First-principles data

Rb₄Fe₂O₅ (0 1 0) in C2/c, #15, terminated by Rb over Rb and 2 O, from the bulk band edges by r²SCAN+U → ionisation energy 2.84 eV